## CaMg2Al2N4 (space group Cm)
HSE06 results
calculated band gap: 3.45 eV